Computed values

According to TASK, an O vacancy near the interface of SiO2 on 4H-SiC(11-20) (4.0 Å into the amorphous SiO2 from interface 2, at a site bonded to 2 Si) (remark: one site in one model; not converged with the cell's size; the same calculation in HSE06 missed its lab check) has a transition level above valence band of 4H-SiC (+2/0) of 0.35 eV.
According to HSE06 ΔSCF on r2SCAN geometries, a Ga atom (with a share of the trapped electrons; neighbours O at 1.92, 1.95 and 2.05 Å; nearest metal In at 2.72 Å; 3.22 Å from the defect) at interstitial H (charge -1; as a hydroxyl; nearest metals Zn at 2.6 Å, In at 2.7 Å, In at 2.8 Å, In at 3.0 Å and Ga at 3.2 Å) in amorphous phase of In-Ga-Zn-O with 2:2:1 cation stoichiometry (remark: not checked against measurements; a learned potential made the glass; metals trap two of the electrons, and in HSE06 such forms are almost never as stable as charge +1; includes a lasting rearrangement of the glass; without the cell's charged background, about 0.2 eV higher per unit of positive charge) has a core-level Ga 2p binding-energy shift (relative to its element's mean in the defect-free film) of -0.63 eV.